We ran PET-OMat-S (machine-learned potential) on SnCd₄Se₅ in I4/mmm (+1.5% uniaxial strain along [110], other dimensions held) and found that its strain energy is 1.656 meV atom⁻¹ and its uniaxial stress σ (positive in tension) is 1.390 GPa.

When NiZr₂HfSi₄ in Pm (-2.25% biaxial strain in the (010) plane) is calculated with MACE-MPA-0 (machine-learned potential), the strain energy is 11.58 meV atom⁻¹ and the average in-plane stress (tensile positive) is -5.174 GPa.

We ran DFT-PBEsol on Ga3Al3P4N2 in P3m1 (-2.4% biaxial strain in the (11-20) plane) and found that its strain energy is 13.55 meV atom⁻¹ and its average in-plane stress (tensile positive) is -5.527 GPa.

When Sn₅C₄O in Immm (-3% biaxial strain in the (001) plane) is calculated with MACE-MPA-0 (machine-learned potential), the strain energy is 25.25 meV atom⁻¹ and the average in-plane stress (tensile positive) is -10.10 GPa.

When Ga₂AgPSe₂ in I4̄m2 (+1% biaxial strain in the (001) plane, other dimensions held) is calculated with MACE-MPA-0 (machine-learned potential), the strain energy is 1.749 meV atom⁻¹ and the average in-plane stress (tensile positive) is 1.140 GPa.

When Ba5SrTi4O14 in Amm2 (+1% uniaxial strain along [001], other dimensions held) is calculated with DFT-PBEsol, the strain energy is 0.759 meV atom⁻¹ and the uniaxial stress σ (positive in tension) is 1.906 GPa.

We ran PET-OMAD-S (machine-learned potential) on PdLa₂As₂ in P6₃/mmc (+1% biaxial strain in the (0001) plane) and found that its strain energy is 1.943 meV atom⁻¹ and its average in-plane stress (tensile positive) is 1.259 GPa.

We ran PET-MAD-S 1.6 (machine-learned potential) on Ti₃ZrO₈ in Pm (+2.4% uniaxial strain along [010], other dimensions held) and found that its strain energy is 7.111 meV atom⁻¹ and its uniaxial stress σ (positive in tension) is 7.660 GPa.

We ran PET-MAD-S 1.6 (machine-learned potential) on L12 NbCo3 in Pm-3m (-1.6% uniaxial strain along [001]) and found that its strain energy is 2.707 meV atom⁻¹ and its uniaxial stress σ (positive in tension) is -4.539 GPa.

We ran PET-OMat-S (machine-learned potential) on Si₂CN₄ in Aea2 (-4.5% biaxial strain in the (010) plane, other dimensions held) and found that its strain energy is 33.66 meV atom⁻¹ and its average in-plane stress (tensile positive) is -8.821 GPa.

When W₅Ti₄ in I4/mmm (+2.4% uniaxial strain along [100]) is calculated with EAM (force field), the strain energy is 3.274 meV atom⁻¹ and the uniaxial stress σ (positive in tension) is 2.502 GPa.

When 4H-zinc sulfide (+2% uniaxial strain along [0001]) is calculated with DFT-PBEsol, the strain energy is 2.763 meV atom⁻¹ and the uniaxial stress σ (positive in tension) is 2.457 GPa.

When Al₂Ti₂C₃ in C2/m (+2.25% shear strain between [001] and [010]) is calculated with SevenNet-0 (machine-learned potential), the strain energy is 1.660 meV atom⁻¹ and the stress in shear is 2.017 GPa.

When Ti3Ru3IrPt2Sn3 in Imm2 (+2.25% uniaxial strain along [100], other dimensions held) is calculated with DFT (r2SCAN), the strain energy is 7.019 meV atom⁻¹ and the uniaxial stress σ (positive in tension) is 6.191 GPa.

When MgGa2SnN4 in Pmm2 (-2.4% uniaxial strain along [010]) is calculated with DFT (r2SCAN), the strain energy is 5.400 meV atom⁻¹ and the uniaxial stress σ (positive in tension) is -5.480 GPa.

We ran DFT (r2SCAN) on Hg7Se5Te2 in R3m (+1.5% biaxial strain in the (0001) plane, other dimensions held) and found that its strain energy is 4.356 meV atom⁻¹ and its average in-plane stress (tensile positive) is 1.474 GPa.